Computed values

- GaN, gallium-site indium neighboring gallium-site manganese, charge +1, spin 3/2, about C1 symmetry, nucleus: In with 4 N at 2.09 to 2.16 Å, part of the defect, 3.21 Å from the atom with the most spin: HSE06 hybrid DFT (remark: the isotropic part lacks core polarization) principal ¹¹⁵In hyperfine value (smallest in size) 31.3 MHz, principal ¹¹⁵In hyperfine value (middle in size) 31.6 MHz, principal ¹¹⁵In hyperfine value (largest in size) 35.0 MHz
- InP, phosphorus-site nitrogen neighboring a phosphorus monovacancy, charge 0, spin 1/2, about C1 symmetry, nucleus: In with 1 N at 2.23 Å and 3 P at 2.58 to 2.59 Å, 3.72 Å from the atom with the most spin: HSE06 hybrid DFT (remark: this charge is never the stable one; the isotropic part lacks core polarization) principal ¹¹⁵In hyperfine value (smallest in size) 169 MHz, principal ¹¹⁵In hyperfine value (middle in size) 171 MHz, principal ¹¹⁵In hyperfine value (largest in size) 196 MHz
- bixbyite In2O3 [Ia-3], Al on In's site next to Zn on In's site, charge 0, spin 1/2, on the In site with 6 O at a mean 2.18 Å and the In site with 6 O at a mean 2.19 Å, about C1 symmetry, nucleus: In with 6 O at 2.13 to 2.27 Å, 4.89 Å from the atom with the most spin: HSE06 hybrid DFT (remark: a lower, rearranged state exists; the isotropic part lacks core polarization) principal ¹¹⁵In hyperfine value (smallest in size) -21.3 MHz, principal ¹¹⁵In hyperfine value (middle in size) -23.9 MHz, principal ¹¹⁵In hyperfine value (largest in size) -24.1 MHz